Computed values

| Compound | Symmetry | Theory | Result |
|---|---|---|---|
| Al8Co4Ti3 | #225 | r²SCAN | density 4.91 g/cm³; energy above competing phases -2 meV/atom; cohesive energy 4.63 eV/atom; states at Fermi level 0.41 per eV per atom |
| V4Al3TlO16 | #148 | r²SCAN+rVV10 | volume 12.8 Å³ per atom |